A random solid solution of La2NiPt0.25Mn0.75O6 (P21/c) was studied in hybrid DFT (HSE06), where its calculated band gap equals 2.80 eV.
A random solid solution of MoTe1.5Se0.5 (P63/mmc) was studied in hybrid DFT (HSE06), where its calculated band gap equals 1.27 eV.